First-principles data

Within PBEsol on HSE06 geometries, the point defect Na<sub>Al</sub> in wurtzite AlN (charge +1, spin 3/2, about C3v symmetry) is found to have a total spin population on the Al atoms of 0.05 electrons, a total spin population on the N atoms of 2.87 electrons and a total spin population on the Na atoms of 0.08 electrons.
Within HSE06, the point defect Ni<sub>Al</sub> in alpha-Al<sub>2</sub>O<sub>3</sub> (charge -1, spin 1, about C3 symmetry) is found to have a total spin population on the Al atoms of 0.00 electrons, a total spin population on the Ni atoms of 1.72 electrons and a total spin population on the O atoms of 0.28 electrons.